First-principles data

* Ca2Ge (Pnma), (100) surface, ending in Ca over Ca and 2 Ge, from the bulk band edges: DFT-HSE06 EA 1.70 eV
* monoclinic ordered Ga0.125Al0.875N(021) surface (Cm), Al4N4 termination above GaAl3N4, from the bulk band edges: DFT-HSE06 EA 1.40 eV
* orthorhombic PdK2S2(011) surface (Immm), K termination above S, from the bulk band edges: DFT-r2SCAN EA 2.17 eV
* double perovskite BiNaCs2F6(100) surface, half a plane of Cs2F2 termination above NaBiF4, from the bulk band edges: DFT-r2SCAN EA -0.17 eV
* cubic IrVGe(311) surface (F-43m), half a plane of Ir termination above Ge, from the bulk band edges: DFT-r2SCAN EA 4.15 eV
* monoclinic Ta2Sm2O7Cl2(100) surface (C2/m), Cl (out of OCl) termination above Sm, O (out of OCl) and O, from the bulk band edges: DFT-HSE06 (remark: 4f levels left out) EA 4.10 eV
* 2H-NiBaO3(11-20) surface (P6_3/mmc), O termination above BaNiO, from the bulk band edges: r2SCAN+U EA 4.15 eV
* Gd2Ru2O7 (Fd-3m), (110) surface, ending in half a plane of GdRu over 2 O, from the bulk band edges: DFT-r2SCAN EA 4.14 eV
* YIrF7 (P21/c), (100) surface, ending in F over F, from the bulk band edges: DFT-HSE06 EA 6.96 eV
* monoclinic Bi2Ba3Se6(010) surface (C2/m), Bi2Ba3Se6 termination above Bi2Ba3Se6, from the bulk band edges: r2SCAN+rVV10 EA 3.80 eV
* tetragonal TiSrO3(110) surface (P4mm), half a plane of O termination above SrTiO, from the bulk band edges: DFT-HSE06 EA 3.68 eV [experiment: TiSrO3 (Pm-3m): electron affinity 3.9 eV]
* inverse spinel Ga2NiO4(110) surface (Imma), half a plane of Ga termination above NiGaO4, from the bulk band edges: r2SCAN+U EA 3.94 eV
* anti-Ruddlesden-Popper Ba4Sb2O(001) surface (I4/mmm), Ba termination above Sb, from the bulk band edges: r2SCAN+rVV10 EA 2.67 eV
* shandite-type SnInCo3S2(0001) surface, half a plane of In termination above S, from the bulk band edges: DFT-HSE06 EA 3.97 eV
* triclinic Zr4YO9(203) surface (P1), Zr2O4 termination above YZrO3, from the bulk band edges: DFT-HSE06 EA 1.85 eV
* Y4C3 (I-43d), (110) surface, ending in half a plane of C over C and Y, from the bulk band edges: DFT-HSE06 EA 2.38 eV